Simulation summary

We ran GGA-PBEsol on InAl2AsSb2 in P3m1 and found that its formation energy is -0.13 eV/atom.